{"compound": "YSb(100) (Fm-3m)/SiO2(001) (I-42d) interface", "method": "r2SCAN+rVV10", "interface dipole [eV]": -0.98}
{"compound": "I4mm Pb2ZrTiO6(110) [perovskite (100)] on Fm-3m LiF(100)", "method": "r2SCAN+rVV10", "interface dipole [eV]": 0.32}
{"compound": "RuAl(110) (Pm-3m)/Cu2O(110) (Pn-3m) interface", "method": "r2SCAN+rVV10", "interface dipole [eV]": 0.49}
{"compound": "Mg2GeO4(111) (Fd-3m)/Li2PdO2(011) (Immm) interface", "method": "r2SCAN+rVV10", "interface dipole [eV]": -0.43}
{"compound": "vertical BiOI/HfNI heterostructure of monolayers", "method": "r2SCAN+rVV10", "remark": "unreliable, as it has next to no gap", "interface dipole [eV]": 0.034}
{"compound": "ZrIr3(111) (Pm-3m)/GeO2(10-10) (P3121) interface", "method": "r2SCAN+rVV10", "interface dipole [eV]": -1.10}
{"compound": "MgAu(110) (Pm-3m)/B(10-11) (R-3m) interface", "method": "r2SCAN+rVV10", "interface dipole [eV]": -1.12}
{"compound": "SrTiO3(110) (Pm-3m)/SrUO4(11-20) (R-3m) interface", "method": "r2SCAN+rVV10", "interface dipole [eV]": 2.53}
{"compound": "Ge(110) (Fd-3m)/FeSe2(101) (Pnnm) interface", "method": "r2SCAN+rVV10", "interface dipole [eV]": -0.01}
{"compound": "ZrSi2(010) (Cmcm)/BaTe(100) (Fm-3m) interface", "method": "r2SCAN+rVV10", "interface dipole [eV]": 1.19}
{"compound": "ScGe2(021) (Cmcm)/BiScO3(010) (Cc) interface", "method": "r2SCAN+rVV10", "interface dipole [eV]": 1.17}
{"compound": "NbRh3(100) (Pm-3m)/ZnGa2O4(100) (Fd-3m) interface", "method": "r2SCAN+rVV10", "interface dipole [eV]": -0.26}
{"compound": "Mo5Si3(100) (I4/mcm)/SiO2(001) (I-42d) interface", "method": "r2SCAN+rVV10", "interface dipole [eV]": -1.01}
{"compound": "PbTiO3(100) (Pm-3m)/In2Si2O7(110) (C2/m) interface", "method": "r2SCAN+rVV10", "interface dipole [eV]": -0.26}
{"compound": "vertical PbI2/BiOI heterostructure of monolayers", "method": "r2SCAN+rVV10", "interface dipole [eV]": -0.006}
{"compound": "ScB2(0001) (P6/mmm)/SrTa4O11(10-12) (P6322) interface", "method": "r2SCAN+rVV10", "interface dipole [eV]": 0.79}
{"compound": "NbP(001) (I41md)/YN(100) (Fm-3m) interface", "method": "r2SCAN+rVV10", "interface dipole [eV]": 1.49}
{"compound": "Cmm2 V2MoO8(010) on P4mm BaTiO3(110)", "method": "r2SCAN+rVV10", "interface dipole [eV]": 1.46}
{"compound": "I41md NbAs(001) on Cmc21 Ge2ON2(010)", "method": "r2SCAN+rVV10", "interface dipole [eV]": -0.91}